Simulation summary

According to GGA-PBE, the (11-20) surface of CdZnTe2 (space group P3m1) (9.0 Å film) has a mean distance to the nearest neighbour of 2.695 Å, a distance between the film's outermost nuclei of 7.546 Å and a shortest distance between two atoms of 2.595 Å.
According to MACE-MPA-0 (machine-learned potential), Nb2ZrSrO8 (space group C2) has a formation energy of -3.02 eV/atom.
At the PET-OMat-S (machine-learned potential) level, ordered Zr0.5Ti0.5NbB4 (space group Cmmm) shows a transverse speed of sound in a polycrystal of 5.970 km/s and an elastic Debye temperature of 926.1 K.
At the SCAN level, aluminum replacing silicon (site 4 of 5) in ordered Ge0.5Si2.5N4 (space group Pm) (Al doping level: 20%) (remark: doubtful) shows a net spin moment of the cell of 1 μB.
According to LDA (VWN), a two-dimensional structure of Sb2S3 (space group R-3m) (1-layer slab) has an electron effective mass of 0.15 m_e.
According to LDA, a neutral C vacancy in HfTiC2 (space group R-3m) (28-atom cell, from the pure elements) has a formation energy of 1.09 eV.
At the GGA-PBE level, SnK2Te3 (space group Cmce) shows a computed band gap of 0.93 eV.
At the r²SCAN level, a neutral cadmium vacancy defect in In2CdSe4 (space group P-42m) (calculated in a cell of 28 atoms) shows a mean outward shift of the defect site's first shell of neighbours of -0.523 Å and a largest shift of a host atom of 0.708 Å.